| formula | symmetry | system | theory | remark | result |
|---|---|---|---|---|---|
| MoCs2O2S2 | C2/c, No. 15 | biaxially strained by -3.6% in the (001) plane | r²SCAN | - | longest center-to-vertex distance in the Cs coordination polyhedron 3.077 Å; out-of-plane strain ε⊥ for the (001) orientation 3.106 % |
| GaZnScSi | Pmmm, No. 47 | - | MACE-MPA-0 (machine-learned potential) | - | GH 50.02 GPa; VRH-averaged elastic modulus E 126.1 GPa; Hill-averaged Poisson ratio 0.260; speed of sound (longitudinal, polycrystalline) 5.405 km/s; transverse elastic wave velocity in the polycrystal 3.077 km/s; Debye temperature from elastic wave velocities 401.1 K |
| InGa2N2As | P3m1 | - | vdW-DF-cx | - | density of states N(E) averaged over approximately EF ± 0.2 eV 0.107 states/eV per atom |
| Ag4ZrMg3 | P4/mmm, No. 123 | - | HSE | - | c33 89.66 GPa; c44 47.96 GPa; Hill-averaged Poisson ratio 0.328; speed of sound (longitudinal, polycrystalline) 4.147 km/s; transverse elastic wave velocity in the polycrystal 2.100 km/s; Debye temperature from elastic wave velocities 262.6 K |
| AlGa3P2Sb2 | R3m, No. 160 | +2.4% strain along [11-20], no Poisson relaxation | PET-OMAD-S (machine-learned potential) | - | wavenumber of the lowest-lying optical phonon at the Brillouin zone centre (negative if imaginary) 39.13 cm-1 |
| Li2MgSiTe4 | I-42m, No. 121 | +1% uniaxial deformation along [100] | MACE-MPA-0 (machine-learned potential) | - | atomic volume 30.9 Å³/atom |
| B2CSe | I-42d, No. 122 | - | GLLB-SC | - | direction-averaged hole mass mh (harmonic mean) 0.346 m_e |
| vacancy-ordered double perovskite Cs2SnBr6 | Fm-3m | - | optB88-vdW | - | atomic volume 35.9 Å³/atom |
| RuHf2 | P4/mmm, No. 123 | - | r²SCAN | - | volumetric mass density 13.65 g/cm3; average nearest-neighbour interatomic distance 2.849 Å; cell parameter a 3.235 Å; unit cell dimension c 10.65 Å; average Hf-site bond length (8 nearest neighbors) 2.953 Å |
| Hf2TaV3C4 | C2 | - | GGA-PBEsol | doubtful: it relaxed to a cell whose proportions differ from the given one's by over 8% | speed of sound (longitudinal, polycrystalline) 6.437 km/s; transverse elastic wave velocity in the polycrystal 3.843 km/s; Debye temperature from elastic wave velocities 549.0 K |
| Y3OsZn2 | P4/mmm | - | HSE | - | c33 95.76 GPa; c44 55.51 GPa; Hill-averaged Poisson ratio 0.254; speed of sound (longitudinal, polycrystalline) 4.303 km/s; transverse elastic wave velocity in the polycrystal 2.470 km/s; Debye temperature from elastic wave velocities 291.7 K |
| InAlGaB2N5 | Cm, No. 8 | - | r²SCAN | without LO-TO splitting | highest optical phonon frequency at Γ 997 cm-1 |